[DFT (PBEsol)] Zn₂Be₂Te₃Se [Pm]: ρ = 5.391 g cm⁻³, ⟨dNN⟩ = 2.405 angstrom, a-axis lattice constant = 6.670 angstrom, lattice parameter b = 4.020 angstrom, lattice parameter c = 7.013 angstrom, cell angle beta (conventional cell) = 90.23 degrees